B1 P1 (P63/mmc, #194) by r2SCAN with independent particles and HSE06's gap, at long wavelengths -> long-wavelength birefringence in the independent-particle approximation 1.588, long-wavelength refractive index (IPA) 3.35 [expt.: B1 P1 (F-43m): refractive index 3]
Al2 Mg1 S5 Sn1 (P-3m1, #164) by r2SCAN+rVV10 with independent particles and HSE06's gap, at long wavelengths -> long-wavelength birefringence in the independent-particle approximation 0.026, long-wavelength refractive index (IPA) 2.52
Mo1 O6 Os1 Sr2 (P21/c, #14) by r2SCAN+U with independent particles and r2SCAN+U's gap, at long wavelengths -> long-wavelength birefringence in the independent-particle approximation 0.019, long-wavelength refractive index (IPA) 2.99
Br9 Mg1 Rb3 Ti1 (P6322, #182) by r2SCAN with independent particles and HSE06's gap, at long wavelengths -> long-wavelength birefringence in the independent-particle approximation 0.001, long-wavelength refractive index (IPA) 1.90
Cu1 Sb1 Se1 Te1 (P63mc, #186) by r2SCAN with independent particles and HSE06's gap, at long wavelengths -> long-wavelength birefringence in the independent-particle approximation 0.727, long-wavelength refractive index (IPA) 4.68
Mg2 Se1 Te1 (P3m1, #156) by r2SCAN+rVV10 with independent particles and HSE06's gap, at long wavelengths -> long-wavelength birefringence in the independent-particle approximation 0.029, long-wavelength refractive index (IPA) 2.20
GaGeSe (P-3m1) by r2SCAN+D4 with independent particles and HSE06's gap, at long wavelengths -> long-wavelength birefringence in the independent-particle approximation 0.032, long-wavelength refractive index (IPA) 2.98
Ho2 Te3 (Fddd, #70) by r2SCAN+rVV10 with independent particles and HSE06's gap, at long wavelengths -> long-wavelength birefringence in the independent-particle approximation 0.010, long-wavelength refractive index (IPA) 2.92
Al1 Ga1 Te5 (I-4, #82) by an independent-particle absorption spectrum (r2SCAN+rVV10, shifted to HSE06's gap) -> long-wavelength birefringence in the independent-particle approximation 0.804, spread of the absorption onset energy E_onset between polarisations 0.24 eV, long-wavelength refractive index (IPA) 3.51, IPA optical dielectric constant 12.31, theoretical maximum solar cell efficiency for a film 50 nm thick 16.3 %, computed absorption onset offset E_onset − Eg 0.20 eV
Ba2 O6 Sb1 Zr1 (R3, #146) by r2SCAN with independent particles and HSE06's gap, at long wavelengths -> long-wavelength birefringence in the independent-particle approximation 0.025, long-wavelength refractive index (IPA) 2.13
In2TaNbO6 (R3) by r2SCAN with independent particles and HSE06's gap, at long wavelengths -> long-wavelength birefringence in the independent-particle approximation 0.040, long-wavelength refractive index (IPA) 2.18
O4 Sn1 W1 (P2/c, #13) by r2SCAN+U with independent particles and r2SCAN+U's gap, at long wavelengths -> long-wavelength birefringence in the independent-particle approximation 0.244, long-wavelength refractive index (IPA) 2.29